First-principles data

## Au$_{4}$PdSc in C2/m, no. 12, (010) facet, 12.9 Å thin film
v2-sregTM results
work function: 4.8 eV

## In$_{2}$Rh, (10$\bar{1}$0) slab, approx. thickness 13 Å, Mg instead of the outermost In
HSE06 results
work function: 3.6 eV